DFT results

| Formula | Space group | System | Functional | Result | measured |
|---|---|---|---|---|---|
| tetragonal AuCl | No. 141 | - | AMSET in r2SCAN with spin-orbit coupling | electron mobility at room temperature (AMSET) 559 cm2/V·s; n-type PF_max at room temperature calculated with AMSET 8.2 μW/(cm K²); AMSET-predicted Seebeck coefficient α at room temperature for 10¹⁹ cm⁻³ electron doping -143 uV/K | - |
| hexagonal Hg3AsS4Cl | No. 186 | temperature: 300, bands: hse06, carriers: electrons, doping: 19 | AMSET (r2SCAN's bands fitted to HSE06's, with spin-orbit coupling) | electron mobility at room temperature (AMSET) 44 cm2/V·s; AMSET electron mobility along the second-best axis at room temperature 55 cm2/V·s; relative contribution of polar optical phonons to electron scattering in the pure crystal at room temperature 98 %; polar optical phonon scattering rate of electrons in the pure crystal at room temperature 115.3 per ps; AMSET carrier mobility at an n-type doping level of 10¹⁹ cm⁻³ and T = 300 K 100 cm2/V·s; electrical conductivity at an electron concentration of 10¹⁹ cm⁻³ and 300 K (AMSET) 160 S/cm | - |
| monoclinic Y3InSb4O16 | No. 3 | temperature: 300, carriers: electrons, doping: 19 | AMSET in r2SCAN with spin-orbit coupling | electron mobility at room temperature (AMSET) 79 cm2/V·s; AMSET-predicted Seebeck coefficient α at room temperature for 10¹⁹ cm⁻³ electron doping -146 uV/K | - |
| tetragonal BaMgBiCl | No. 129 | temperature: 300, bands: hse06, carriers: electrons, doping: 19 | AMSET (r2SCAN's bands fitted to HSE06's, with spin-orbit coupling) | electron mobility at room temperature (AMSET) 32 cm2/V·s; AMSET electron mobility along the second-best axis at room temperature 42 cm2/V·s; relative contribution of polar optical phonons to electron scattering in the pure crystal at room temperature 98 %; polar optical phonon scattering rate of electrons in the pure crystal at room temperature 118.0 per ps; AMSET carrier mobility at an n-type doping level of 10¹⁹ cm⁻³ and T = 300 K 66 cm2/V·s; electrical conductivity at an electron concentration of 10¹⁹ cm⁻³ and 300 K (AMSET) 106 S/cm | - |
| cinnabar HgTe | - | temperature: 300, carriers: electrons, doping: 19 | AMSET in r2SCAN with spin-orbit coupling | electron mobility at room temperature (AMSET) 86 cm2/V·s; AMSET-predicted Seebeck coefficient α at room temperature for 10¹⁹ cm⁻³ electron doping -252 uV/K | HgTe (sphalerite, F-43m): electron mobility = 25000 cm²/(V s) (298 K) |
| rhombohedral BaSrS2 | No. 166 | temperature: 300, carriers: electrons, doping: 19 | AMSET in r2SCAN with spin-orbit coupling | electron mobility at room temperature (AMSET) 27 cm2/V·s; AMSET-predicted Seebeck coefficient α at room temperature for 10¹⁹ cm⁻³ electron doping -283 uV/K; n-type PF_max at room temperature calculated with AMSET 19.2 μW/(cm K²) | - |